Simulation summary

1. rhombohedral Sc$_{2}$IrPt$_{3}$ (space group R-3m): DFT-LDA formation energy from the elements -0.89 eV atom⁻¹
2. triclinic Pd$_{2}$CoNi$_{3}$Sn$_{8}$ (space group P1): MACE-MPA-0 (machine-learned potential) formation energy from the elements -0.29 eV atom⁻¹